rhombohedral BaTiO3 (R3m), In on Ti's site by HSE (remark: the host's gap is unsure; set by a bond between the host's own atoms, which hardly bind the guest; not checked against measurements) => (1+/1−) thermodynamic transition level above the valence band edge 0.64 eV, (1+/1−) thermodynamic transition level below the conduction band edge 3.52 eV
bare amorphous Al₂O₃, one impact of a neutral 50 eV Ar atom, normal incidence, aim offset 0.1 Å from the highest Al atom, miss distances 0.10 Å from Al 0.5 Å under the top and 1.69 Å from O at the top, slab 0 K, depth below the host's highest atom, negative above by r2SCAN molecular dynamics (remark: one trajectory, not a mean; a learned potential made the glass) => projectile depth at 0.8 fs -3.37 Å, projectile depth at 5 fs -2.72 Å, projectile depth at 9.2 fs -2.07 Å, projectile depth at 13.4 fs -1.43 Å, projectile depth at 18.6 fs -0.73 Å, projectile depth at 19.5 fs -0.65 Å